amorphous In-Ga-Zn oxide (In:Ga:Zn = 1:2:1), O atom (bonded to 2 Ga and 1 Zn at 1.87 to 1.97 Å), defect-free, quenched sample 4 by HSE06 on r2SCAN geometries (remark: such values missed their lab check; a learned potential made the glass) -> quadrupole coupling C_Q of ¹⁷O 5.57 MHz
ferroelectric orthorhombic ZrO2, B dopant on a Zr site (B_Zr) by HSE06 hybrid DFT (remark: the carriers may be the host's own; a charge may not be stable; not checked against measurements) -> highest stable charge 3 e
indium gallium oxide (amorphous, 1 In per 1 Ga), O atom (bonded to 2 In and 1 Ga; 3.21 Å from the defect) at an O vacancy (charge +2; the missing O was bonded to 2 In and 1 Ga; nearest metals Ga at 2.5 Å, In at 2.5 Å, In at 2.6 Å, Ga at 2.7 Å and In at 3.4 Å) by r2SCAN meta-GGA (remark: not checked against measurements; a learned potential made the glass; without the cell's charged background, about 0.2 eV higher per unit of positive charge; with the core hole its sign may differ) -> initial-state O 1s binding-energy shift (relative to its element's mean in the defect-free film) 0.00 eV, initial-state O 1s binding-energy shift (relative to the same atom without the defect) 0.08 eV
wurtzite GaN co-doped with Mg (8.33% of cation sites) and Ta (4.17% of cation sites), 0 GPa, Ga42Mg4Ta2N48 quasirandom supercell, single configuration, one polar domain by r2SCAN meta-GGA (remark: the same calculation in r2SCAN+rVV10 missed its lab check) -> piezoelectric constant d33 3.3 pm/V, piezoelectric constant d31 -1.6 pm/V, piezoelectric constant d15 -2.9 pm/V, piezoelectric constant d33,f of a clamped film (along c) 2.46 pm/V
the aqueous cleavage of the Si-Ge bond of Si(OSiH3)(GeH3)2-GeH3 (a cluster model of SiGe under its native oxide) by water, 3 further explicit waters, in pure water, direct path with no adduct by r2SCAN-D4/SMD//B3LYP-D4 (remark: this method missed its lab check) -> Gibbs energy of the reactant complex relative to the separated reactants (25 °C) 24.9 kJ/mol, Gibbs energy of the first transition state relative to the separated reactants (Si-O forms, Si-Ge breaks and H transfer, 25 °C) 78.8 kJ/mol, Gibbs energy of the intermediate relative to the separated reactants (with the bond broken and a new group on the center, 25 °C) 61.9 kJ/mol, Gibbs energy of the second transition state relative to the separated reactants (2 H transfers, 25 °C) 56.9 kJ/mol, Gibbs energy of the product complex relative to the separated reactants (25 °C) -56.4 kJ/mol
bare (-111) surface of monoclinic HfO2, Hf atom (in Cl2Hf; bonded to 2 Cl, and to 3 O of the surface) of the adsorbed product of the step HfCl3* → HfCl2* + Cl* (earlier: HfCl4 dissociates at its bond to Cl), adsorbed at a surface density of 0.76 × 10¹⁴ per cm² by PBEsol ΔSCF on r2SCAN+rVV10 geometries (remark: not checked against measurements; the product may have lower forms; less sure for a transition metal in a compound) -> core-level Hf 4f7/2 binding-energy shift (relative to Hf bonded to 4 Cl in gaseous HfCl4) -2.53 eV
the reaction MoCp(CO)2* → MoCp(CO)* + CO* on Mo(111) by rev-vdW-DF2 (remark: this method missed its lab check; the saddle has no imaginary mode on a rigid slab) -> activation barrier from the adsorbed reactant 0.30 eV
Si(100)-(2×1):H surface (one H per dimer atom) after substitution of Cl for H at 3.4 sites/nm², recoil ejection of SiCl from the surface, 10.13 eV center-of-mass recoil of SiCl along the outward normal, with its Si atom 1.96 Å below the highest atom and 3 Si-Si bonds to the substrate, cell area 1.18 nm², T = 0 K, one trajectory by r2SCAN molecular dynamics -> rise of the SiCl (at 9.46 fs) 0.52 Å, rise of the SiCl (at 19.61 fs) 1.02 Å, rise of the SiCl (at 32.69 fs) 1.56 Å, rise of the SiCl (at 47.8 fs) 2.06 Å, rise of the SiCl (at 65.4 fs) 2.55 Å, rise of the SiCl (at 85.2 fs) 3.02 Å
gaseous AsF, name: arsenic monofluoride by CCSD(T)//ωB97X-D3(BJ) (remark: not checked against measurements) -> vertical ionization energy 9.42 eV, adiabatic ionization energy 9.33 eV, vertical electron affinity 0.88 eV, adiabatic electron affinity 0.98 eV, anion vertical detachment energy 1.07 eV
As–Pd pair (neutral atoms, isolated), classical trajectories on the repulsive branch of the lowest potential curve found, at the stated c.m. energy by scalar-relativistic MP2 (remark: not checked against measurements) -> momentum-transfer cross section (at 100 eV) 4.38 Å², momentum-transfer cross section (at 300 eV) 2.87 Å², momentum-transfer cross section (at 1000 eV) 1.57 Å², momentum-transfer cross section (at 3000 eV) 0.832 Å²
cubic Y2O3, Ru dopant on an Y site (Ru_Y), Wyckoff 8a site with 6 O neighbours, mean distance 2.28 Å, under the most favourable growth conditions, Δμ_Ru = 0 eV and Δμ_Y = -6.8 eV relative to the elemental phases by r2SCAN with HSE06 band edges (remark: the defect may not keep this charge in a larger cell; an unsure finite-size correction; not checked against measurements) -> formation energy with Fermi level at valence band top (charge +5) -3.52 eV, formation energy with Fermi level at valence band top (charge -5) 27.21 eV
single Pd atom adsorbed on a suspended 2H-MoTe2 monolayer by HSE06 hybrid DFT (remark: such sites, shapes and spins missed their lab check) -> net spin moment (charge 0) 0.0 μB, distance from the Pd atom to its nearest neighbour, Te (charge 0) 2.56 Å, height of the Pd atom above the sheet's outer atomic plane (charge 0) 1.34 Å, Bader charge of the Pd atom (charge 0) -0.21 e
zincblende Ge0.5Si0.5, Be dopant on a Si site (Be_Si), ordered structure, -2 charge state, defect concentration 1×10²⁰ cm⁻³, electron-phonon scattering neglected by PBEsol (partly with r2SCAN force constants) + T-matrix and Boltzmann transport (remark: the same calculation in r2SCAN missed its lab check on dopants that give free carriers; the change in the bonds probably reaches beyond the atoms calculated; the real, disordered material conducts heat much less well) -> lattice thermal conductivity at 300 K (free paths limited by boundaries to 20 nm) 8.68 W/(m K), lattice thermal conductivity at 300 K (free paths limited by boundaries to 100 nm) 21.2 W/(m K), lattice thermal conductivity at 300 K (free paths limited by boundaries to 1000 nm) 46.0 W/(m K)
Mo–Hf pair (neutral atoms, isolated), interaction energy as a fraction of the bare internuclear repulsion, lowest state identified by scalar-relativistic r2SCAN (remark: not checked against measurements; lacks spin-orbit coupling, which matters here) -> screening function (1.8 Å apart) 7.55e-06, screening function (2 Å apart) -9.58e-05, screening function (2.2 Å apart) -0.000121
ZrN in Fm-3m by PBEsol on rescaled r2SCAN geometries (remark: not checked against measurements) -> bulk ballistic conductance per area at 300 K (along [011]) 1.14 ×10¹⁵ S/m²
InF3(01-12), reaction In* + F* + HCOOH(g) → In(HCOO)* + HF(g) at a top In atom (originally bonded to 6 F), 1.17 nm² cell by rev-vdW-DF2//r2SCAN+rVV10 (remark: not checked against measurements) -> reaction energy of the ligand's uptake -0.59 eV
unfunctionalized Cu2O(111), ordered monolayer of the phosphonic acid C6H6F9O3P (R-PO(OH)2 → RPO3H* + H*, R = 1H,1H,2H,2H-perfluorohexyl, H* on a surface anion), 1.61 molecules/nm², 1 per cell by rev-vdW-DF2 (remark: this kind of calculation missed its lab check; such tilts were far too large; a non-stoichiometric surface may be more stable; protons moved, so the layer isn't quite the equation's product; includes a rearrangement of the surface) -> tilt of the tails from the surface normal 91 degrees
tetragonal ZrO2 (P42/nmc) whose cation sites are 6.25% Al and 3.12% Ge and whose O sites are 1.56% vacant for charge compensation, fully relaxed, single Zr29Al2GeO63 SQS by DFT (PBEsol) (remark: the same calculation in r2SCAN+rVV10 missed its lab check; the tetragonal cell is distorted, and is tetragonal only on average) -> mean static permittivity (at fixed strain) 40.1, lowest principal static permittivity (at fixed strain) 22.3, middle principal static permittivity (at fixed strain) 40.2, highest principal static permittivity (at fixed strain) 57.7
rock-salt AlN doped with 20.8 at.% Sc (cation basis), fully relaxed, single Al38Sc10N48 SQS by HSE06 on r2SCAN+rVV10 geometries (remark: the same calculation in r2SCAN+rVV10 missed its lab check) -> energy relative to the wurtzite phase 180.8 meV per formula unit
gas-phase protolysis Ir(EtCp)(chd) + HCl → Ir(chd)Cl + EtCpH, EtCpH: 1-ethylcyclopentadiene, chd: 1,3-cyclohexadiene by ωB97X-D3(BJ) -> Ir-C distance (reacting bond in the first reactant) 2.19 Å, Ir-C Mayer bond order (reacting bond in the first reactant) 2.12, Hirshfeld charge on the Ir in the first reactant 0.15 e, H-Cl distance (reacting bond in the second reactant) 1.28 Å, H-Cl Mayer bond order (reacting bond in the second reactant) 0.99
amorphous SiO2 with 4.1 OH/nm², reaction O-[C3H9Si]* + WF6 → O-WF5* + [C3H9Si]F at a full inhibitor layer of (dimethylamino)trimethylsilane (bound by SiMe3(NMe2) + H* → SiC3H9* + C2H7N; 2.8 per nm²), less one molecule per cell,, 1.45 nm² of surface per supercell by rev-vdW-DF2//r2SCAN+rVV10 (remark: not checked against measurements; one patch of a glass that a learned potential made; the slab has a lower form) -> transition-state energy (relative to the separated reactants) 1.72 eV, activation barrier (from the adsorbed state) 2.03 eV, reaction energy (from the separated reactants to the adsorbed products) -0.50 eV, reaction energy (from the separated reactants to the separated products) -0.06 eV
oxygen vacancy near the a-HfO2/a-InGaZnO4 interface, 5.7 Å into the amorphous HfO2 from interface 1, total charge +2, reaction: H in the O vacancy + H on a nearby anion → the vacancy + H2 by HISS (remark: one path at one site in one model; the reactants have a lower arrangement; not checked against measurements) -> forward barrier 0.61 eV
amorphous Al2O3 with 7.2 OH per nm², reaction Mo(cht)(CO)3 → Mo(cht)(CO)2* + CO (Mo(cht)(CO)3 = tricarbonyl(cycloheptatriene)molybdenum) at a full inhibitor layer of ethanol (bound by EtOH + OH* → C2H5O* + H2O; 5.4 per nm²), 1.11 nm² cell by ωB97M-V//r2SCAN+rVV10 (remark: not checked against measurements; from a constrained structure, not a true saddle; one patch of a glass that a learned potential made; the slab has a lower form) -> transition-state energy (relative to the separated reactants) 4.35 eV, activation barrier (from the adsorbed state) 5.12 eV, shift of the transition-state energy by the inhibitor (inhibited less uninhibited surface, each at its best site) 4.17 eV
V_O defect in amorphous InGaZnO4 generated with a cooling rate of 270 K/ps, mean over sites, Fermi level at the conduction band minimum, against ½O2 by HSE06 hybrid DFT (remark: a learned potential made the glass; not checked against measurements) -> formation energy (charge +2) 3.29 eV